Calculated properties

[DFT-r2SCAN] InGaZnO4 with an amorphous structure, metal with a share of the trapped electrons at an O vacancy (charge 0) (remark: such values missed their lab check, which had only other elements; a learned potential made the glass; some sites may ionize in a larger cell; some sites include a lasting rearrangement of the glass): site-averaged magnitude of C_Q for ¹¹⁵In coordinated to 5 O (8 sites) = 205 MHz